amorphous SiO2-Al2O3 (molar ratio 91.3:8.7) | r2SCAN with HSE06's shift (remark: a learned potential made the glass) | computed Tauc optical gap 7.084 eV | refractive index at 633 nm 1.489
amorphous ZrO2-Sc2O3-HfO2-Al2O3 (molar ratio 56.1:13.4:22:8.5) | r2SCAN with HSE06's shift (remark: a learned potential made the glass) | computed Tauc optical gap 5.252 eV | refractive index at 633 nm 2.093
amorphous Si0.82Al0.18O0.36N1.03 | r2SCAN with HSE06's shift (remark: a learned potential made the glass) | computed Tauc optical gap 4.934 eV | refractive index at 633 nm 1.912
amorphous Si94Al6 oxynitride with 63% N | r2SCAN with HSE06's shift (remark: a learned potential made the glass) | computed Tauc optical gap 5.060 eV | refractive index at 633 nm 1.872
amorphous Al2O3-SiO2-B2O3 (molar ratio 27.9:52.9:19.1) | r2SCAN with HSE06's shift (remark: a learned potential made the glass) | computed Tauc optical gap 6.736 eV | refractive index at 633 nm 1.512
amorphous TiO2-HfO2 (molar ratio 58:42) | r2SCAN with HSE06's shift (remark: a learned potential made the glass) | computed Tauc optical gap 4.128 eV | refractive index at 633 nm 2.308
amorphous As36S33Se31 | r2SCAN with HSE06's shift (remark: a learned potential made the glass; this method failed a lab check: Tauc gap, between like materials) | computed Tauc optical gap 1.801 eV
amorphous HfO2-Ta2O5-SiO2-La2O3 (molar ratio 44.6:15.3:28:12.1) | r2SCAN with HSE06's shift (remark: a learned potential made the glass) | computed Tauc optical gap 5.235 eV | refractive index at 633 nm 1.956
amorphous Ta2O5-MgO-Al2O3 (molar ratio 42.9:49.6:7.5) | r2SCAN with HSE06's shift (remark: a learned potential made the glass) | computed Tauc optical gap 4.900 eV | refractive index at 633 nm 1.959
amorphous Sb40Se34Te26 | r2SCAN with HSE06's shift (remark: a learned potential made the glass; this method failed a lab check: Tauc gap, between like materials) | computed Tauc optical gap 0.986 eV
amorphous TiO2-WO3-Nb2O5-ZnO (molar ratio 45.3:26.5:10.5:17.7) | r2SCAN with HSE06's shift (remark: a learned potential made the glass) | computed Tauc optical gap 3.998 eV | refractive index at 633 nm 2.191
amorphous SiO2-Y2O3-B2O3 (molar ratio 73.4:19:7.6) | r2SCAN with HSE06's shift (remark: a learned potential made the glass) | computed Tauc optical gap 6.759 eV | refractive index at 633 nm 1.650
amorphous Ge41Se34As25 | r2SCAN with HSE06's shift (remark: a learned potential made the glass; this method failed a lab check: Tauc gap, between like materials) | computed Tauc optical gap 0.752 eV
amorphous Te37Sb35Ge28 | r2SCAN with HSE06's shift (remark: a learned potential made the glass; this method failed a lab check: Tauc gap, between like materials) | computed Tauc optical gap 0.286 eV
amorphous Hf50Ti32La18 oxide | r2SCAN with HSE06's shift (remark: a learned potential made the glass) | computed Tauc optical gap 4.405 eV | refractive index at 633 nm 2.164
amorphous Hf77Zr14Ta9 oxide | r2SCAN with HSE06's shift (remark: a learned potential made the glass) | computed Tauc optical gap 5.163 eV | refractive index at 633 nm 2.105
amorphous Ta2O5-ZrO2-TiO2 (molar ratio 47.1:29.4:23.5) | r2SCAN with HSE06's shift (remark: a learned potential made the glass) | computed Tauc optical gap 4.568 eV | refractive index at 633 nm 2.179
amorphous TiO2-Ta2O5-Bi2O3-Ga2O3 (molar ratio 87:7.3:2.8:2.8) | r2SCAN with HSE06's shift (remark: a learned potential made the glass) | computed Tauc optical gap 4.035 eV | refractive index at 633 nm 2.363
amorphous HfO2-Ta2O5-TiO2-Nb2O5 (molar ratio 82.6:5.4:8.7:3.3) | r2SCAN with HSE06's shift (remark: a learned potential made the glass) | computed Tauc optical gap 4.416 eV | refractive index at 633 nm 2.119
amorphous As31Ge30Se39 | r2SCAN with HSE06's shift (remark: a learned potential made the glass; this method failed a lab check: Tauc gap, between like materials) | computed Tauc optical gap 1.060 eV
amorphous Al2O3-Y2O3 (molar ratio 53:47) | r2SCAN with HSE06's shift (remark: a learned potential made the glass) | computed Tauc optical gap 5.664 eV | refractive index at 633 nm 1.834
amorphous Al2O3-MgO-ZrO2 (molar ratio 35.1:32.4:32.4) | r2SCAN with HSE06's shift (remark: a learned potential made the glass) | computed Tauc optical gap 5.479 eV | refractive index at 633 nm 1.840
amorphous S38Ge37Sb25 | r2SCAN with HSE06's shift (remark: a learned potential made the glass; this method failed a lab check: Tauc gap, between like materials) | computed Tauc optical gap 0.808 eV
amorphous B2O3-La2O3-ZrO2 (molar ratio 50.8:18.6:30.5) | r2SCAN with HSE06's shift (remark: a learned potential made the glass) | computed Tauc optical gap 5.894 eV | refractive index at 633 nm 1.818
amorphous SiO2-B2O3-P2O5 (molar ratio 68.4:22.4:9.2) | r2SCAN with HSE06's shift (remark: a learned potential made the glass) | computed Tauc optical gap 8.006 eV | refractive index at 633 nm 1.477
amorphous Hf54Y38Al8 oxynitride with 19% N | r2SCAN with HSE06's shift (remark: a learned potential made the glass) | computed Tauc optical gap 4.162 eV | refractive index at 633 nm 2.144
amorphous La46Ti28Ge26 oxide | r2SCAN with HSE06's shift (remark: a learned potential made the glass) | computed Tauc optical gap 4.872 eV | refractive index at 633 nm 2.029
amorphous Sb40Se60 | r2SCAN with HSE06's shift (remark: a learned potential made the glass; this method failed a lab check: Tauc gap, between like materials) | computed Tauc optical gap 1.425 eV
amorphous Al0.68Si0.32O0.99N0.45 | r2SCAN with HSE06's shift (remark: a learned potential made the glass) | computed Tauc optical gap 4.863 eV | refractive index at 633 nm 1.775
amorphous Si0.57Ca0.43O0.94N0.42 | r2SCAN with HSE06's shift (remark: a learned potential made the glass) | computed Tauc optical gap 5.006 eV | refractive index at 633 nm 1.776
amorphous HfO2-Al2O3 (molar ratio 86.4:13.6) | r2SCAN with HSE06's shift (remark: a learned potential made the glass) | computed Tauc optical gap 5.470 eV | refractive index at 633 nm 2.007
amorphous HfO2-Al2O3 (molar ratio 97.4:2.6) | r2SCAN with HSE06's shift (remark: a learned potential made the glass) | computed Tauc optical gap 5.546 eV | refractive index at 633 nm 2.076